First-principles data

With r2SCAN+D3(BJ)-ATM, we obtain for tetragonal LaLuCu2O2Se2 (P4mm) (remark: without LO-TO splitting) an ω_max(Γ) of 498 1/cm.

Calculations on hexagonal ordered Mo0.5W0.5Se2 (P-6m2) with r2SCAN+D3(BJ) (remark: without LO-TO splitting) yield an ω_max(Γ) of 356 1/cm.

Calculations on orthorhombic CoAl3 (Cmcm) with EAM (force field) (remark: without LO-TO splitting) yield an ω_max(Γ) of 316 1/cm.

Calculations on tetragonal Mg2TaPt3 (P4/mmm) with PBEsol (remark: without LO-TO splitting) yield an ω_max(Γ) of 311 1/cm.

With r2SCAN, we obtain for tetragonal Ni2CuSn (I4/mmm) (+1% biaxial strain in the (001) plane) (remark: without LO-TO splitting) an ω_max(Γ) of 243 1/cm.

Calculations on Heusler MnCo2Sn (+1.5% uniaxial strain along [110]) with r2SCAN (remark: without LO-TO splitting) yield an ω_max(Γ) of 252 1/cm.

Calculations on In2GaAlO6 (P-6m2) (+0.8% biaxial strain in the (0001) plane) with r2SCAN (remark: without LO-TO splitting) yield an ω_max(Γ) of 748 1/cm.

Calculations on trigonal ordered AlP0.5As0.25Sb0.25 (P3m1) with GFN1-xTB (tight binding) (remark: without LO-TO splitting) yield an ω_max(Γ) of 416 1/cm.

With PBEsol, we obtain for delta-AuSn (+1% uniaxial strain along [0001], other dimensions held) (remark: without LO-TO splitting) an ω_max(Γ) of 154 1/cm.

With r2SCAN, we obtain for LaScO3 (R-3) (remark: without LO-TO splitting) an ω_max(Γ) of 596 1/cm.

Calculations on orthorhombic TaAlRu3 (Cmcm) with r2SCAN (remark: without LO-TO splitting) yield an ω_max(Γ) of 337 1/cm.

Calculations on Zr2FeGe (P21/m) with r2SCAN (remark: without LO-TO splitting) yield an ω_max(Γ) of 246 1/cm.

Calculations on CsF2 (I4/mmm) (+3.6% shear strain between [110] and [001]) with PBEsol (remark: doubtful: the differences between the cells may be largely numerical noise or rounding; without LO-TO splitting) yield an ω_max(Γ) of 302 1/cm.

With SevenNet-0 (machine-learned potential), we obtain for tetragonal La2Pd2PSbO2 (P4mm) (on the lattice of La2Pd2PAsO2) (remark: doubtful: it relaxed to a cell whose proportions differ from the given one's by over 8%; without LO-TO splitting) an ω_max(Γ) of 427 1/cm.

With PBEsol, we obtain for tetragonal Ba2Sc2O5 (P4/mmm) (remark: without LO-TO splitting) an ω_max(Γ) of 739 1/cm.

With MACE-MPA-0 (machine-learned potential), we obtain for BeHg3TeS3 (R3m) (-2.4% uniaxial strain along [1-100], other dimensions held) (remark: without LO-TO splitting) an ω_max(Γ) of 458 1/cm.